DFT results

dissociative attachment of a free electron to RuClBr3 (gas phase, products RuBr3⁻ and Cl); B2GP-PLYP-D3(BJ)//ωB97X-D3(BJ) (remark: not checked against measurements); 0 K thermochemical limit for the reaction: -0.84 eV
appearance of H⁺ from gaseous NSi2H6 under electron impact (co-products: SiH3NSiH2 + 2 e⁻), parent molecule: disilylaminyl radical; r2SCAN-D4//ωB97X-D3(BJ) (remark: not checked against measurements); 0 K thermochemical limit for the reaction: 15.47 eV
dissociative attachment of a free electron to TaCl4Br (gas phase, products TaCl3Br⁻ and Cl); PBE0-D3(BJ)//ωB97X-D3(BJ) (remark: not checked against measurements; a ground state's spin is unsure); 0 K thermochemical limit for the reaction: 1.75 eV
gas-phase dissociative electron attachment e⁻ + SiH3(NEt2) → SiH3⁻ + NEt2; ωB97M-V//ωB97X-D3(BJ) (remark: not checked against measurements); 0 K thermochemical limit for the reaction: 2.33 eV
process SiBr(g) + e⁻ → Si⁺(g) + Br(g) + 2e⁻; CCSD(T)//ωB97X-D3(BJ) (remark: not checked against measurements); 0 K thermochemical limit for the reaction: 11.78 eV
gas-phase DEA reaction e⁻ + SeCl → Se⁻ + Cl; CCSD(T)//ωB97X-D3(BJ) (remark: not checked against measurements); 0 K thermochemical limit for the reaction: 0.65 eV
dissociative attachment of a free electron to SeOF2 (gas phase, products SeF2⁻ and O); B2GP-PLYP-D3(BJ)//ωB97X-D3(BJ) (remark: not checked against measurements); 0 K thermochemical limit for the reaction: 2.33 eV
reaction CHFI2(g) + e⁻ → CFI2⁺(g) + H(g) + 2e⁻; ωB97M-V//ωB97X-D3(BJ); 0 K thermochemical limit for the reaction: 11.68 eV
formation of the SiF⁺/NH2⁻ ion pair in electron collisions with free SiF(NH2) molecules; B2GP-PLYP-D3(BJ)//ωB97X-D3(BJ) (remark: not checked against measurements); 0 K thermochemical limit for the reaction: 11.27 eV
gas-phase dissociative ionization e⁻ + Hf(NMe2)(OMe) → Hf(NMe2) + OCH3⁺ (rearranged) + 2 e⁻; r2SCAN-D4//ωB97X-D3(BJ) (remark: not checked against measurements); 0 K thermochemical limit for the reaction: 12.30 eV
the gas-phase dissociative electron attachment e⁻ + MoO(NH2)2 → MoO(NH2)⁻ + NH2; ωB97M-V//ωB97X-D3(BJ) (remark: not checked against measurements; a ground state's spin is unsure); 0 K thermochemical limit for the reaction: 2.76 eV
gas-phase ion-pair formation e⁻ + Mo(PhEt)(CO) → Mo(CO)⁻ + PhEt⁺ + e⁻, PhEt: ethylbenzene; B2GP-PLYP-D3(BJ)//ωB97X-D3(BJ) (remark: not checked against measurements; the double hybrid and the other functionals disagree; a ground state's spin is unsure); 0 K thermochemical limit for the reaction: 11.28 eV
the gas-phase ion-pair formation e⁻ + GaOF → GaF⁺ + O⁻ + e⁻; CCSD(T)//ωB97X-D3(BJ) (remark: not checked against measurements); 0 K thermochemical limit for the reaction: 12.12 eV
gas-phase negative ion formation via e⁻ + AsO2I → AsOI + O⁻; B2GP-PLYP-D3(BJ)//ωB97X-D3(BJ) (remark: not checked against measurements); 0 K thermochemical limit for the reaction: 1.59 eV
Br⁻ + HfCl2⁺ ion-pair channel of gas-phase HfCl2Br under electron impact; ωB97M-V//ωB97X-D3(BJ) (remark: not checked against measurements); 0 K thermochemical limit for the reaction: 8.71 eV
process GeH(g) + e⁻ → Ge⁺(g) + H(g) + 2e⁻; ωB97M-V//ωB97X-D3(BJ) (remark: not checked against measurements); 0 K thermochemical limit for the reaction: 10.46 eV
the gas-phase dissociative ionization e⁻ + SnMe3(GeH3) → SnMe2(GeH3) + CH3⁺ + 2 e⁻; B2GP-PLYP-D3(BJ)//ωB97X-D3(BJ) (remark: not checked against measurements); 0 K thermochemical limit for the reaction: 12.62 eV
gas-phase dissociative ionization e⁻ + BH2(iPr) → BH(iPr)⁺ (rearranged) + H + 2 e⁻; B2GP-PLYP-D3(BJ)//ωB97X-D3(BJ) (remark: not checked against measurements); 0 K thermochemical limit for the reaction: 10.98 eV
gas-phase dissociative electron attachment e⁻ + Ti(OiPr)2 → Ti(OiPr) + OiPr⁻; B2GP-PLYP-D3(BJ)//ωB97X-D3(BJ) (remark: not checked against measurements; a ground state's spin is unsure); 0 K thermochemical limit for the reaction: 3.44 eV
gas-phase dissociative electron attachment e⁻ + GeCl3(NMe2) → GeCl3⁻ + NMe2; ωB97M-V//ωB97X-D3(BJ) (remark: not checked against measurements); 0 K thermochemical limit for the reaction: -0.83 eV
reaction Fe(C4H6)(CO)(g) + e⁻ → Fe(C4H6)⁺(g) + CO(g) + 2e⁻, ligand: butadiene; PBE0-D3(BJ)//ωB97X-D3(BJ) (remark: not checked against measurements); 0 K thermochemical limit for the reaction: 8.14 eV
reaction VO(OH)(g) + e⁻ → V(OH)⁺(g) + O(g) + 2e⁻; r2SCAN-D4//ωB97X-D3(BJ) (remark: not checked against measurements); 0 K thermochemical limit for the reaction: 13.37 eV
gas-phase negative ion formation via e⁻ + GaCl3(NH3) → GaCl2(NH3) + Cl⁻; PBE0-D3(BJ)//ωB97X-D3(BJ) (remark: not checked against measurements); 0 K thermochemical limit for the reaction: 0.90 eV
gas-phase dissociative electron attachment e⁻ + toluene → C7H7 (SMILES Cc1[c]cccc1) + H⁻; r2SCAN-D4//ωB97X-D3(BJ) (remark: not checked against measurements); 0 K thermochemical limit for the reaction: 3.88 eV